1. Sr2AuO3 (C2/m): r²SCAN net spin moment 0.00 μB/atom
2. CuMgTeSe3O10 (P1): r²SCAN+U+rVV10 net spin moment 0.00 μB/atom